DFT results

| Formula | Symmetry | System | Method | Remark | Result |
|---|---|---|---|---|---|
| La<sub>2</sub>Mn<sub>2</sub>O<sub>3</sub>Se<sub>2</sub> | I4/mmm | - | DFT-r2SCAN | - | crystallographic density D<sub>x</sub> 6.09 g/cm^3; energy above the convex hull of competing phases -5 meV/atom; atomisation energy per atom 5.64 eV per atom |
| Ca<sub>3</sub>Pd<sub>7</sub>C<sub>2</sub> | R-3m | - | DFT-r2SCAN | - | crystallographic density D<sub>x</sub> 7.47 g/cm^3; energy above the convex hull of competing phases 251 meV/atom; atomisation energy per atom 4.48 eV per atom; density of states at the Fermi level 0.23 per eV per atom |
| LiCaSb | Pnma | - | the RPA on a reaction (on r2SCAN's orbitals) | - | energy change on decomposition with release of solid antimony (RPA) 3.18 eV per Sb atom |
| Ba2Pb | Pnma | - | DFT-r2SCAN | - | V/N 45 Å3/atom |
| V<sub>2</sub>RuN | P6<sub>3</sub>/mmc | - | DFT-r2SCAN | - | magnetization M 0.0 μ_B/atom |
| Rb<sub>2</sub>CeO<sub>3</sub> | C2/m | - | DFT-HSE06 | - | magnetization M 0.0 μ_B/atom |
| MnRu<sub>2</sub>Al<sub>3</sub> | P4/mmm | (110) face | DFT-r2SCAN | - | work function φ 4.7 eV |
| Al<sub>2</sub>CS | I-42d | - | AFQMC on cohesion (with the RPA's size correction) | - | E<sub>coh</sub> (AFQMC) 5.18 eV per atom; correlation share of E<sub>coh</sub> 32 % |
| ZrTaN | P4/nmm | - | DFT-r2SCAN | - | bulk elastic modulus 225 GPa |
| LaNiRhIn | Pmma | - | r2SCAN+rVV10 | - | bulk elastic modulus 89 GPa |
| C<sub>6</sub>O<sub>2</sub>F<sub>4</sub> | P2<sub>1</sub>/c | - | DFT-HSE06 | - | calculated E<sub>g</sub> (direct) 2.77 eV |
| Cs2As3 | Fmmm | - | DFT-r2SCAN | - | reaction energy for release of solid As 0.57 eV per As atom; first-step mass loss due to As release 15.3 % |
| Zr<sub>2</sub>MoO<sub>6</sub> | P-1 | - | r2SCAN+U | - | E<sub>form</sub> -3.2 eV per atom |
| SmMoFe<sub>11</sub> | Imm2 | - | r2SCAN+DMFT at 600 K with a fixed double counting | 4f levels left out; 4f moments left out | magnetic-ion share of the DMFT DOS at the gap edge where that share is smaller (0 if gapless or if a wide band sets the gap) 0.00 %; site-averaged persistent magnetic moment μ_Fe in DMFT 1.26 Bohr magnetons |
| ScTi4N5 | R-3m | double counting: following, bands: r2scan, kelvin: 600 | r2SCAN+DMFT at 600 K | - | magnetic-ion share of the DMFT DOS at the gap edge where that share is smaller (0 if gapless or if a wide band sets the gap) 0.00 % |
| SrPt2 | Fd-3m | compare: elements | RPBE | - | V<sub>0</sub> (RPBE) 20.95 Å3/atom; E<sub>form</sub> (GGA-RPBE) -0.828 eV per atom |